DFT results

formula; symmetry; method; result
orthorhombic Cs₃NaRe₆(CN)₆S₈; Pmna, orthorhombic; HSE06 hybrid DFT; "calculated smallest direct band-gap energy E_g,dir 2.95 eV; calculated E_gap with SO coupling 2.77 eV; calculated direct band gap with SOC 2.77 eV"
monoclinic Sc₆Te₃Se₂S; C2/m, monoclinic; r2SCAN meta-GGA; "average net Bader charge per Sc atom 1.54 e; average net Bader charge per Te atom -1.33 e; average net Bader charge per Se atom -1.52 e; average net Bader charge per S atom -2.17 e"